First-principles data

Crystal, Space group, System, Functional, Result, lab value
M'-YTaO4, -, "substitutional F impurity at the O site (4-fold site), substitution level 1/16", PBE, total spin moment m_s of the cell 1 μB, -
HfZrCN, P3m1, "neutral Hf-on-Zr antisite, 36-atom cell, from the pure elements", SevenNet-0 (machine-learned potential), E_form -0.24 eV, -
CaF2-type NiSi2, -, "(1 1 0) slab, d_slab = 3.8 Å", PBE, work function Φ 4.51 eV, NiSi2 (Fm-3m): work function 5.03 eV
wurtzite InP, P63mc, "(10-10) surface, 10.8 Å film", PBEsol+D3, electron affinity χ 4.27 eV, "InP (zincblende, F-43m): electron affinity 4.35 eV (300 K)"